PBEsol on r2SCAN+rVV10 geometries gives a free-standing (001) film of 6 cation layers cut from polar orthorhombic (Pca21) Hf0.5Zr0.5O2 (polar axis c, Hf and Zr in alternate planes, with 1 × (O replaced by NH) on each face per 26 Å² cell, faces named by its polarization as cut) (remark: not checked against measurements; the film left that phase as it relaxed, and what it became depends on the search; rough, as the bare film leaves this phase) an energy of reaction of the bare film with NH₃ to release H₂O, per O replaced by NH (exothermic if negative) of 1.084 eV.
r2SCAN on r2SCAN+rVV10 geometries predicts that a free-standing (101) film of 12 cation layers cut from polar orthorhombic (Pca21) HfO2 (polar axis c, with 1 × (OH⁻ added on the positive face and H⁺ added on the negative face) per 36 Å² cell) (remark: not checked against measurements; the bare film is only metastable) has a H₂O adsorption energy per pair of charges placed on the faces, relative to the clean slab (negative if exothermic) of -4.071 eV.
r2SCAN on r2SCAN+rVV10 geometries gives a freestanding (100)-oriented ZrO₂ thin film 6 cation layers thick, cut from the ferroelectric orthorhombic Pca2_1 phase (bulk P along [001], HCl surface density of 1 per 26 Å² on each of the two faces) (remark: not checked against measurements; the bare film is only metastable) an adsorption energy per HCl relative to the bare film (negative if favorable) of -1.497 eV.